Simulation summary

crystal; space group; case; method; remark; result
CuGa2AsSe2; I-4m2; (116) surface, ending in CuGa2AsSe2 over CuGa2AsSe2, from the bulk band edges; HSE06 hybrid DFT; -; ionization potential 5.34 eV
Sc₀.₅Y₀.₅B₁₂; Fm3̄m; randomly mixed alloy; r2SCAN meta-GGA; -; "mixing energy 0.9 meV/atom; interaction parameter 0.048 eV per shared site; density 3.17 g/cm³; volume above Vegard's law 0.0 %"
NiPd₃Si₄ (nickel palladium silicide); P2₁/m; isolated S solute atom; r2SCAN meta-GGA; "it replaces Si; with a chemical potential of 0.0 eV for the replaced atom"; heat of solution from its element 0.89 eV
HfZrO₄ (hafnium zirconium oxide); Pc; Ga on the Hf site, an ordered alloy; HSE06 hybrid DFT; "the host may rearrange around Ga_Hf(+1); shallow levels aren't counted"; highest stable charge 1 e
BaWO₄ (barium tungsten oxide); P2₁/c; Pm on the Ba site, site 4e at 0.5 0.56 0.85; r2SCAN with HSE06 band edges; further charges may be stable; "unpaired electrons outside 4f shells (charge +1) 0.00; unpaired electrons outside 4f shells (charge 0) 1"
δ-Ni₂Si; -; isolated Fe solute atom; r2SCAN meta-GGA; it replaces Ni; "heat of solution at saturation 0.22 eV; change of volume 1.1 Å³ per solute atom; solute moment 2.0 μB"
Ba₄In₂Te₂Se₅; P4/mbm; Te vacancy; r2SCAN+rVV10 with HSE06 band edges; further charges may be stable; "zero phonon line (hole capture at charge -1) 1.95 eV; relaxation energy (hole capture at charge -1) 0.53 eV; mean phonon energy (hole capture at charge -1) 14 meV; lower bound on the Huang Rhys factor (hole capture at charge -1) 37.0; classical barrier to nonradiative capture (hole capture at charge -1) 0.94 eV; emission peak if radiative (hole capture at charge -1) 1.42 eV"
ZrTiS₄ (zirconium titanium sulfide); P2/m; -; HSE06 hybrid DFT; -; theoretical layer band gap 1.25 eV
Zn₃BeSe₄ (zinc beryllium selenide); I4̄2m; (001) facet, top layer a half-occupied layer of Zn, then 2 Se; r2SCAN meta-GGA; -; outer atoms move out from slab middle (Zn) -1.16 Å
beta-Ni₂P₂O₇; -; (010) facet, top layer Ni, then 2 O; r2SCAN+U; -; outer atoms move out from slab middle (Ni) -0.26 Å
Lu2TiO5; Pnma; (210) surface, ending in 4 O over O, from the bulk band edges; r2SCAN meta-GGA; -; ionization potential 6.57 eV
CdBeTe2; I-42d; interstitial Cd; HSE06 hybrid DFT; -; "transition level above valence band (+2/+1) 1.12 eV; transition level below conduction band (+2/+1) 1.61 eV; transition level above valence band (+1/0) 1.64 eV; transition level below conduction band (+1/0) 1.09 eV; transition level above valence band (0/-2) 2.46 eV; transition level below conduction band (0/-2) 0.28 eV"
BaCa₂Sb₂ (barium calcium antimonide); P3̄m1; (101̄1) facet, top layer Ca, then Sb; r2SCAN+rVV10; -; surface energy 0.51 J/m²
Sr₂CrTaO₆ (strontium chromium tantalum oxide); Fm3̄m; (111) facet, top layer a half-occupied layer of Cr, then SrO₃, from the bulk band edges; HSE06 hybrid DFT; -; electron affinity 0.94 eV
Na3AlH6; P21/c; (001) surface, ending in H over H and NaAl, from the bulk band edges; HSE06 hybrid DFT; -; electron affinity 1.29 eV
Li2Ca; Fd-3m; (111) surface, ending in Ca over Li; r2SCAN meta-GGA; -; work function 2.95 eV
GaN; -; Ni migration by the interstitial mechanism, wurtzite, charge 0; RPA+ on HSE06's orbitals; this method missed its lab check; migration barrier (within the (0 0 1) plane) 0.89 eV
KCeS2; R-3m; (10-14) surface, ending in S over KCe, from the bulk band edges; r2SCAN+rVV10; -; ionization potential 3.09 eV
CdZn₄Se₄S; Imm2; Se vacancy, site 4d at 0 0.3 0.27; HSE06 hybrid DFT; further charges may be stable; "transition level above valence band (+2/0) 1.54 eV; transition level below conduction band (+2/0) 0.76 eV"
CeRu3B2; P6/mmm; -; r2SCAN meta-GGA; -; "nearest neighbours (Ru–B) 2.19 Å; nearest neighbours (Ce–Ce) 2.99 Å"
monoclinic HfO₂; -; Sc on the Hf site neighboring Sn on the Hf site; HSE06 hybrid DFT; -; "net spin moment (charge +2) 1 μB; net spin moment (charge 0) 1 μB; net spin moment (charge -1) 0 μB; net spin moment (charge -3) 0 μB"
AuSc3O6; P-1; (100) surface, ending in O over Sc, from the bulk band edges; r2SCAN meta-GGA; -; ionization potential 5.76 eV
Zn₄Se₃S; R3m; Se vacancy, site 3a at 0 0 0.81; r2SCAN with HSE06 band edges; further charges may be stable; "transition level above valence band (+2/0) 1.25 eV; transition level below conduction band (+2/0) 1.22 eV; transition level above valence band (0/-2) 2.23 eV; transition level below conduction band (0/-2) 0.25 eV"
Hg₂BeTe₃ (mercury beryllium telluride); Cmc2₁; Te-on-Hg antisite; r2SCAN+rVV10 with HSE06 band edges; further charges may be stable; "unpaired electrons (charge +2) 0.00; unpaired electrons (charge +1) 1; unpaired electrons (charge 0) 0.00; unpaired electrons (charge -2) 0.00"